a collision-limit estimate on ωB97M(2)//PBE0-D3(BJ) gives the gas-phase reaction Zr(OMe)4(NMe3) → Zr(OMe)4 + NMe3 (remark: not checked against measurements) a log10 of an upper bound on the high-pressure rate constant in s⁻¹ (200 °C) of 9.9, a log10 of an upper bound on the high-pressure rate constant in s⁻¹ (300 °C) of 11.3 and a log10 of an upper bound on the high-pressure rate constant in s⁻¹ (400 °C) of 12.2.
HISS + transition-state theory with a kT/h prefactor gives V_O defect in the interface region of SiO₂ on Si(110) (0.1 Å into the Si from interface 1, total charge 0, reaction: Si-Si + H2 → Si-H + H-Si) (remark: one path at one site in one model; not checked against measurements) a log10 of the zero-point-corrected forward rate per second (at 125 °C) of -16.9, a log10 of the zero-point-corrected forward rate per second (at 400 °C) of -4.5, a log10 of the zero-point-corrected reverse rate per second (at 125 °C) of -20.1 and a log10 of the zero-point-corrected reverse rate per second (at 400 °C) of -6.4.
RPBE-D3//r2SCAN+rVV10 predicts that SiBr₄/m-HfO₂(1̄11) (clean surface) (coverage 0.76 per nm², reacted: split into SiBr3 (on Hf and O) and Br (on Hf), 1 Br-Si bond opened) (remark: not checked against measurements; other products may be lower) has a reactive adsorption energy from the gas (negative if exothermic) of -2.48 eV.
DFT-HSE06 predicts that a Cu atom occupying a Hf lattice site in zircon-type hafnium orthosilicate (charge -1, spin 1, about C2v symmetry, nucleus: Si with 4 O at 1.61 to 1.63 Å, 2.67 Å from the atom with the most spin) has a net spin on the atom (in its Voronoi cell) of -0.003 electrons, a net s spin on the atom (in its PAW sphere) of -0.002 electrons, a net p spin on the atom (in its PAW sphere) of -0.002 electrons and a net d spin on the atom (in its PAW sphere) of -0.002 electrons.